First-principles data

Compound; Symmetry; Functional; Remark; Result
TaRuIrSi; C2/m; DFT (r2SCAN); -; formation energy -0.6 eV/atom
SmAgB4O8; P21212; DFT (r2SCAN); 4f levels left out; calculated smallest direct band-gap energy E_g,dir 3.63 eV
Mn2SnSe2S2; Cmmm; DFT (r2SCAN); -; "density 5.00 g/cc; energy relative to the most stable decomposition products 54 meV atom⁻¹; cohesive energy per atom 3.72 eV/atom"
MnTcI2Cl4; C2; DFT (r2SCAN); -; μ_0M (r2SCAN) 0.00 T